Within LDA, CdPSe₂S in #12 is found to have a conduction-band effective mass of 0.21 m₀. Within TPSS, the (100) surface of Al6AsSb5 in C2 (19.3 Å film) (remark: doubtful: it includes the strain energy of another functional's geometry) is found to have an E_surf of 0.55 J/m^2. Aluminum-site mercury (HgAl) in PdAl₂ in #225 (on 1 of 32 sublattice sites) was studied in r²SCAN (remark: doubtful), where its density of states within about 0.4 eV of the Fermi energy equals 0.337 states/eV per atom. Within SG4, Se substituting for Sb (next to 1 Ga and 3 In) in In2Ga6As5Sb3 in P3m1 (1 in 9) (remark: doubtful: it includes the strain energy of another functional's geometry) is found to have an energy of substitution of -0.84 eV.